Formula  Space group  Theory  Compression modulus [GPa]
orthorhombic Al2GaNiAg2Ti3  Amm2  PBEsol  132